First-principles data

## InBi (P-6m2), (11-20) face, 15.4 Å thin film
r2SCAN+SOC results
density of states within about 0.2 eV of the Fermi level: 0.447 states/eV per atom

## Hf2ZrSiC4 (P3m1), neutral vacancy on the Hf sublattice (site 2 of 2), supercell size: 32 atoms, reference: pure elements
PBEsol results
defect formation energy: 8.44 eV

## Na4MgSi2Se6 (C2)
PBEsol results
volume: 23.3 Å³/atom

## Nb5Se4 (I4/m), Y substituting for Nb (7-fold site), 1 of 15 replaced
HSE06 results
density of states within about 0.4 eV of the Fermi level: 0.391 states/eV per atom

## NiAlS2 (I-42d), (110) face, 3.7 Å thin film
HSE06 results
ionization energy: 6.30 eV

## HfAuAl (F-43m), neutral antisite Hf on the Al sublattice, supercell size: 48 atoms, reference: pure elements
PET-OMat-S (machine-learned potential) results
defect formation energy: 2.78 eV

## Ni2InGa2, (10-10)-oriented slab, approximately 11 Å thick, indexed in the unit cell of the ordered structure
r2SCAN results
density of states within about 0.2 eV of the Fermi level: 0.432 states/eV per atom

## CrIr2 (P-62m), (10-10) surface, 18.5 Å film
r2SCAN results
density of states within about 0.2 eV of the Fermi level: 0.913 states/eV per atom
spin polarisation near the Fermi level: 20.74 %
largest spin moment on one atom: 3.204 μB

## KLaTi2O6 (C2/m), F substituting for O (4-fold site), 1 in 18
PBEsol results
net spin moment of the cell: 1 μB
largest spin moment on one atom: 0.210 μB

## Pd3S8 (R-3), Se substituting for S (4-fold site), 1 of 24 replaced
PBEsol results
density of states within about 0.4 eV of the Fermi level: 0.498 states/eV per atom

## Sc3AlO6 (Cmc2_1), Cl substituting for O (site 2 of 4), 1 of 24 replaced
PBEsol results
substitution energy: 5.34 eV

## TaRu (Cmmm), (110) face, 9.0 Å thin film
HSE06 results
remark: doubtful: it includes the strain energy of another functional's geometry
surface energy: 2.21 J/m2